Simulation summary

A defect pair of a C atom occupying a Si lattice site and O at an interstitial site in beta-Si₃N₄ (charge -1, spin 1/2, about C1 symmetry, nucleus: N with 3 Si at 1.74 Å, 2.77 Å from the atom with the most spin) was studied in r2SCAN on HSE06 geometries (remark: this charge is never the stable one; in a test radical the isotropic part was over 25% off the all-electron value), where its isotropic ¹⁴N hyperfine coupling a equals 5.63 MHz and its axial ¹⁴N hyperfine coupling b (A∥ = a + 2b) equals 3.44 MHz.